DFT results

r2SCAN+rVV10 with HSE06 band edges predicts that the Y2SiO5 (−111) (X2 oxyorthosilicate structure)–RuAl (110) interface has an n-type Schottky barrier height of 2.69 eV.